{"compound": "Sc₃PdCu", "space_group": "P4/nmm", "system": "Hᵢ center", "method": "r²SCAN", "remark": "in a cell of 40 atoms", "binding energy of one added H atom [eV]": 1.08, "volume that one added H atom takes up [Å³]": 2.0}
{"compound": "Sc₂Ti₃C₄", "space_group": "C2/m", "system": "Hᵢ center", "method": "r²SCAN", "binding energy of one added H atom [eV]": 1.45, "volume that one added H atom takes up [Å³]": -1.1, "change of the cell's net moment with one H atom added [μB]": -0.80}
{"compound": "TiCoGa₅", "space_group": "P4/mmm", "system": "Hᵢ center", "method": "r²SCAN", "binding energy of one added H atom [eV]": -0.89, "volume that one added H atom takes up [Å³]": 3.6, "change of the cell's net moment with one H atom added [μB]": 0.00}
{"compound": "Ni₉RuCu₂", "space_group": "P3̄m1", "system": "Hᵢ center", "method": "r²SCAN", "binding energy of one added H atom [eV]": -0.03, "volume that one added H atom takes up [Å³]": 2.0, "change of the cell's net moment with one H atom added [μB]": -0.60, "net moment lost on adding one H atom [μB]": 0.60}